DFT results

Task: estimate the r2SCAN+rVV10 result for one CO molecule in GeSe<sub>2</sub> in non-crystalline form (remark: not checked against measurements; a learned potential made the glass; in some cells a lower path may be missing, or one of the path's saddles is unconfirmed, so the barrier may be too low, or what the saddle joins is unconfirmed, or the top is approximate, as no saddle converged).
Answer: barrier to permeation (highest point of the easiest path through the glass, relative to the free gas, median over 5 cells) 0.51 eV and barrier to permeation with zero-point energy (highest point of the easiest path through the glass, relative to the free gas, median over 5 cells) 0.54 eV

Task: estimate the r2SCAN on r2SCAN+rVV10 geometries result for one He atom in amorphous Si<sub>30</sub>B<sub>8</sub>O<sub>72</sub> (borosilicate glass, 4 B : 15 Si) (at one cell's bottleneck, in a ring of 8 Si and 8 O atoms, centred 2.14 Å from the nearest atom of the undisturbed glass, closest contact He to O 2.36 Å) (remark: not checked against measurements; the glass is a bond-switching model).
Answer: barrier to permeation (highest point of the easiest path through the glass, relative to the free gas) 0.24 eV and barrier to diffusion (highest point of the easiest path through the glass, relative to the lowest site) 0.24 eV

Q: What does r2SCAN+rVV10 give for one H2 molecule in SnO<sub>2</sub> in non-crystalline form (at one cell's bottleneck, in a ring of 4 Sn and 4 O atoms, centred 1.82 Å from the nearest atom of the undisturbed glass, closest contact H to O 1.87 Å) (remark: not checked against measurements; a learned potential made the glass; bonds of the glass change; for the intact gas, which may also react with the glass)?
A: The barrier to permeation (highest point of the easiest path through the glass, relative to the free gas) is 1.95 eV, the barrier to diffusion (highest point of the easiest path through the glass, relative to the lowest site) is 1.70 eV and the zero-point correction to the barrier to permeation is 0.21 eV.